Crystal, Space group, Case, Functional, Remark, Result
3C-SiC, F-43m, "(110) surface, 15.4 Å film, hydrogen-capped", GGA-PBE, -, ionization potential 5.08 eV
Ta3NbS7Se, P3m1, "neutral S vacancy (site 5 of 7), 36-atom cell, from the pure elements", PBE+D3(BJ), -, formation energy 3.01 eV
GaAlAsSb, Pmm2, "Fe substituting for Ga, 25% Fe", HSE, -, computed gap between filled and empty levels 0.000 eV; largest spin moment on one atom 3.301 μB
TiCrC2, R-3m, -, GGA-PBE, -, density of states within about 0.4 eV of the Fermi level 0.553 states/eV per atom
AlGa2AsSb2(100) surface, Imm2, 6.4 Å thick film, SCAN, -, computed smallest direct gap 0.462 eV
rock-salt AgCl, Fm-3m, "(001) surface, 14.0 Å film", DFT-LDA, doubtful: it includes the strain energy of another functional's geometry, surface energy 0.40 J/m²
MoWO6, Pm, "two-dimensional crystal, 2 layers thick", GGA-PBEsol, doubtful, electron affinity 7.01 eV
Fe2Pt3Ni3, Pmm2, -, PET-OMat-S (machine-learned potential), -, bulk modulus 144 GPa